PrRu₄B₄ in P4₂/n, gap: HSE06 / r2SCAN, with independent particles / thickness for an optical density of 3 at 193 nm 52 nm / film's refractive index n at 193 nm 1.81 / film's extinction coefficient k at 193 nm 2.04
Ba4Pb3Ti4Nb4O24 in P-43m, gap: HSE06 / r2SCAN, with independent particles / thickness for an optical density of 3 at 193 nm 72 nm / film's refractive index n at 193 nm 2.19 / film's extinction coefficient k at 193 nm 1.44
LiIr2SnGe2 in P63/mmc, gap: HSE06 / PBEsol, with independent particles / thickness for an optical density of 3 at 193 nm 41 nm / film's refractive index n at 193 nm 1.93 / film's extinction coefficient k at 193 nm 2.57
Li₈InGa₇Te₁₆ in P-4, gap: HSE06 / r2SCAN+rVV10 with the gap of HSE06, with independent particles / thickness for an optical density of 3 at 193 nm 48 nm / film's refractive index n at 193 nm 2.05 / film's extinction coefficient k at 193 nm 2.20
Sc₃TiRh₄AsTe₃ in P-42m, gap: HSE06 / r2SCAN with the gap of HSE06, with independent particles / thickness for an optical density of 3 at 193 nm 52 nm / film's refractive index n at 193 nm 2.04 / film's extinction coefficient k at 193 nm 2.04